First-principles data

Compound, Symmetry, Theory, Remark, Formation energy [eV atom⁻¹], lab value
Sr2Ca2Zn2P2BiSb, "Cm, monoclinic", r2SCAN meta-GGA, -, -1.02, -
MgCu2Al3, "P4/mmm, tetragonal", HSE06 hybrid DFT, doubtful: it includes the strain energy of another functional's geometry, -0.11, -
In2Al5As4Bi3, "R3m, rhombohedral", PET-OMat-S (machine-learned potential), -, -0.13, -
Ag2CdPbSe2Te2, "Fmm2, orthorhombic", DFT (PBEsol), -, -0.14, -
luzonite-type In3GaAs4, "P-43m, cubic", HSE06 hybrid DFT, doubtful: it includes the strain energy of another functional's geometry, -0.37, -
Pt3In, "Cmmm, orthorhombic", DFT-LDA, -, -0.30, -
LaPtGe2Si, "I4mm, tetragonal", DFT (PBEsol), -, -0.84, -
ruthenium monosilicide, "Immm, orthorhombic", rev-vdW-DF2, -, -0.54, RuSi (phase not stated): formation enthalpy -84.5 kJ/mol (298 K)
Cu2CdGeS2Se2, "Fmm2, orthorhombic", DFT-LDA, doubtful: it includes the strain energy of another functional's geometry, -0.40, -
In3As2, "R-3m, rhombohedral", vdW-DF3-opt2, -, -0.08, -
Cu4Sn2S2Te3Se, "P1, triclinic", r2SCAN meta-GGA, -, -0.25, -
Mg3AlB8, "P6/mmm, hexagonal", PET-OMAD-S (machine-learned potential), -, -0.14, -